First-principles data

Compound	Functional	Result
atomic I adsorbed on N-terminated ε-TaN(10-11)	rev-vdW-DF2	shortest I–Ta bond length between adsorbate and surface 2.83 Å
SiBr2I2 adsorbed on Si-terminated TaSi2(10-12)	rev-vdW-DF2	shortest I–Ta bond length between adsorbate and surface 3.04 Å; shortest I–Si bond length between adsorbate and surface 3.13 Å; longest bromine-silicon bond length in the adsorbate 2.23 Å; longest silicon-iodine bond length in the adsorbate 2.55 Å